Simulation summary

Sn₂Co₂Sr (space group I4/mmm) by hybrid DFT (HSE06) -> V/N 21 Å^3/atom
KCs₂SbF₆ (space group Fm3̄m) by PET-OMat-S (machine-learned potential) -> V/N 22 Å^3/atom